{"formula": "3C-SiC (F-43m) with In on 6.25% of the C sites (3.0×10²¹ cm⁻³)", "case": "periodic array of neutral dopants, at the undoped r2SCAN lattice, no spin-orbit coupling", "xc": "TASK on r2SCAN geometries", "remark": "not checked against measurements; the valence band edge is ill-defined", "theoretical mean energy of the minority-spin In p level in the gap (above the valence band edge) [eV]": 1.59, "theoretical bottom of the minority-spin In p level in the gap (above the valence band edge) [eV]": 1.08, "theoretical top of the minority-spin In p level in the gap (above the valence band edge) [eV]": 2.07, "filling of the minority-spin In p level in the gap [%]": 75, "share on In of the minority-spin In p level in the gap [%]": 32}